Within r²SCAN, BaLaSi2 in Cmcm, No. 63 is found to have a stiffness coefficient c11 of 90.9 GPa, a stiffness coefficient c12 of 25.2 GPa, a stiffness coefficient c13 of 37.9 GPa, a stiffness coefficient c22 of 63.9 GPa, a stiffness coefficient c23 of 9.1 GPa and a stiffness coefficient c33 of 109 GPa.
Within r²SCAN, beta-Na2U2O7 is found to have a stiffness coefficient c11 of 81.7 GPa, a stiffness coefficient c12 of 39.5 GPa, a stiffness coefficient c13 of 44.2 GPa, a stiffness coefficient c22 of 160 GPa, a stiffness coefficient c23 of 77.7 GPa and a stiffness coefficient c33 of 184 GPa.
Co2VSe4 in Cm, No. 8 was studied in r²SCAN, where its stiffness coefficient c44 equals 47.1 GPa, its stiffness coefficient c55 equals 46.2 GPa, its stiffness coefficient c66 equals 27.9 GPa, its stiffness coefficient c15 equals -5.3 GPa, its stiffness coefficient c25 equals 9.5 GPa and its stiffness coefficient c35 equals 12.7 GPa.
SrMg2Zn2 in I4/mmm, No. 139 was studied in r²SCAN, where its stiffness coefficient c11 equals 48.5 GPa, its stiffness coefficient c12 equals 38.1 GPa, its stiffness coefficient c13 equals 30.7 GPa, its stiffness coefficient c33 equals 66.8 GPa, its stiffness coefficient c44 equals 29.9 GPa and its stiffness coefficient c66 equals 32.8 GPa.